First-principles data

When Ni replacing Nb in potassium triniobate (space group Cmcm) (8f site at (0, 0.37, 0.06)) is calculated with r2SCAN with HSE06 band edges (remark: further charges may be stable), the transition level above valence band (+3/+2) is 0.53 eV, the transition level below conduction band (+3/+2) is 3.60 eV, the transition level above valence band (+2/+1) is 1.20 eV, the transition level below conduction band (+2/+1) is 2.92 eV, the transition level above valence band (+1/0) is 1.74 eV and the transition level below conduction band (+1/0) is 2.38 eV. We ran DFT (r2SCAN) on the (110) surface of Nb2FeB2 (space group P4/mbm) (ending in half a plane of B over Nb2B2) and found that its work function is 4.7 eV. When Tm replacing W in 2H-tungsten diselenide is calculated with r2SCAN+rVV10 with HSE06 band edges (remark: further charges may be stable), the unpaired electrons outside 4f shells (charge 0) is 1 and the unpaired electrons outside 4f shells (charge -1) is 0.00. We ran DFT (r2SCAN) on Nb$_{2}$NiAl$_{3}$ (10-11) (space group P6$_{3}$/mmc) (top layer Nb, then NbAl) and found that its work function is 3.9 eV. When a vacancy on the N sublattice in ScGa$_{7}$N$_{8}$ (space group Cm) (2a (0.76, 0, 0.65)) is calculated with r2SCAN with HSE06 band edges (remark: further charges may be stable), the transition level above valence band (+3/+2) is 0.42 eV, the transition level below conduction band (+3/+2) is 2.96 eV, the transition level above valence band (+2/+1) is 0.70 eV, the transition level below conduction band (+2/+1) is 2.68 eV, the transition level above valence band (+1/0) is 2.82 eV and the transition level below conduction band (+1/0) is 0.57 eV. When a defect pair of Al replacing Ga and an O self-interstitial in monoclinic gallium(III) oxide is calculated with DFT (r2SCAN) (remark: the host may rearrange around Al_Ga–O_i(+2)), the transition level above valence band (+2/+1) is -0.46 eV. When a neutral Co vacancy in Co5B16 (space group Pmma) (site 4i at 0.15 0 0.43, Co-rich) is calculated with DFT (r2SCAN), the unrelaxed formation energy is 2.14 eV and the change of net moment is 0.0 μB. When Ca vacancy in Ca3(BO3)2 (space group R-3c) is calculated with r2SCAN with HSE06 band edges (remark: further charges may be stable), the transition level above valence band (+2/-1) is 0.47 eV, the transition level below conduction band (+2/-1) is 6.28 eV, the transition level above valence band (-1/-2) is 1.93 eV and the transition level below conduction band (-1/-2) is 4.82 eV. When Si replacing Al in GaAlN$_{2}$ (space group P3m1) is calculated with hybrid DFT (HSE06), the transition level above valence band (+1/0) is 4.17 eV and the transition level below conduction band (+1/0) is 0.04 eV. We ran DFT (r2SCAN) on Sr$_{2}$Zn$_{4}$AlSi$_{3}$ (112) (space group P-4m2) (top layer ZnSi, then Sr$_{2}$Zn$_{2}$AlSi) and found that its outer atoms move out from slab middle (Zn) is -0.36 Å and its outer atoms move out from slab middle (Si) is 0.15 Å. We ran hybrid DFT (HSE06) on BaCaSiS$_{4}$ (10-1) (space group P2$_{1}$/m) (top layer Ca, then 3 S, from the bulk band edges) and found that its ionization potential is 5.2 eV. When EuPdCd (210) (space group Pnma) (top layer Pd, then Eu) is calculated with DFT (r2SCAN), the moment within spheres of topmost atoms (Eu) is 6.88 μB. We ran DFT (r2SCAN) on a random alloy of Si0.923Ti0.077C (space group F-43m) and found that its mean nearest neighbour distances (Si–C) is 1.89 Å and its mean nearest neighbour distances (Ti–C) is 2.01 Å. We ran r2SCAN+U on Mn and Sr on each other's sites in SrMn$_{4}$O$_{8}$ (space group C2/m) (charge: 0) (remark: ends as another defect, in which an exchanged atom lies far from the site that it was given) and found that its energy to exchange two nearby atoms is 3.03 eV. When the (100) face of vysotskite (palladium(II) sulfide) (space group P4$_{2}$/m) (top layer Pd, then 2 S, from the bulk band edges) is calculated with DFT (r2SCAN), the ionization potential is 6.1 eV. When a Mg self-interstitial in dolomite calcium magnesium carbonate (space group R-3) is calculated with hybrid DFT (HSE06) (remark: further charges may be stable), the transition level above valence band (+2/+1) is 3.76 eV, the transition level below conduction band (+2/+1) is 3.45 eV, the transition level above valence band (+1/0) is 4.72 eV and the transition level below conduction band (+1/0) is 2.49 eV. When hafnium triselenide (010) (space group Cmcm) (top layer 2 Se, then Hf, from the bulk band edges) is calculated with hybrid DFT (HSE06), the ionization potential is 5.7 eV. We ran r2SCAN+rVV10 on HgGeSe (001) (space group P2$_{1}$/m) (top layer half a layer of Hg, then Hg) and found that its work function is 4.5 eV. When a neutral vacancy on the La sublattice in La$_{4}$MnOSe$_{6}$ (space group P6$_{3}$mc) (2b site (1/3, 2/3, 0), La-rich conditions) is calculated with DFT (r2SCAN), the defect formation energy is 7.5 eV. When Na$_{2}$CuF$_{4}$ (11-1) (space group P2$_{1}$/c) (top layer NaF, then F, F, NaF and 2 Cu, from the bulk band edges) is calculated with DFT (r2SCAN), the ionization potential is 5.7 eV. We ran DFT (r2SCAN) on interstitial W ($\mathrm{W_{i}}$) diffusion in bixbyite scandia (q = +6) (remark: r2SCAN's barrier changed by -1.05 eV from the smaller supercell to the larger, so it may not be converged in the cell's size; In r2SCAN a form with the displaced host atom further from the guest, or the host further rearranged, lies up to 1.3 eV below the lowest compact form) and found that its migration barrier (in all three dimensions) is 2.49 eV. We ran DFT (r2SCAN) on NbFeGe (011) (space group Amm2) (top layer half a layer of Fe, then NbFeGe) and found that its work function is 4.2 eV. When a dilute Si solute in Sc3CoGa5 (space group P-62m) is calculated with DFT (r2SCAN) (remark: it replaces Ga; with a chemical potential of -0.79 eV for the replaced atom), the heat of solution from its element is -1.06 eV. When N on P's site in SrIn2P2 (space group P63/mmc) (in the growth that favours it most) is calculated with r2SCAN+rVV10 with HSE06 band edges, the formation energy with Fermi level at valence band top (charge 0) is 1.48 eV, the formation energy with Fermi level at valence band top (charge -1) is 2.47 eV and the formation energy with Fermi level at valence band top (charge -2) is 3.69 eV.